## O at the Σ5 (310)[001] symmetric tilt grain boundary in fcc Au, one solute atom per 0.54 nm²
DFT-PBEsol results
remark: the same calculation in r2SCAN missed its lab check; may depend strongly on the coverage
E_seg at the most stable segregation site, relative to an interstitial site in bulk Au (negative if bound): -0.85 eV